Calculations on the third transition state in the aqueous cleavage of the Si-O bond of Si(OH)2F-OSiH3 (a cluster model of SiO2) by acetic acid (3 further explicit waters, etchant at 1 mol/L, associative path; at this point: Si-O breaks) with ωB97M-V/SMD//B3LYP-D4 yield a Si-O Wiberg bond order (bond to the leaving group) of 0.21, a net atomic charge of the silicon centre from intrinsic atomic orbitals of 1.95 e and a net atomic charge of the leaving O from IAO population analysis of -0.86 e.